First-principles data

rhombohedral CaSeO3·6H2O (space group No. 146); r2SCAN+rVV10; average volume per atom 9.5 Å^3/atom